formula, symmetry, system, method, ionisation energy [eV]
KO, Cmce, "(110) surface, 9.6 Å film", PBEsol+D3(BJ), 2.24
Ba2PI, "R-3m, rhombohedral", "(11-20) slab, 11.7 Å thin film", vdW-DF-C09, 2.57
Ga2AlAs3, "C2, monoclinic", "(100) slab, 12.0 Å thin film", HSE, 5.49
potassium tetrachloridoferrate(III), "P21/c, monoclinic", "(001) slab, 9.7 Å thin film", r²SCAN+rVV10, 7.67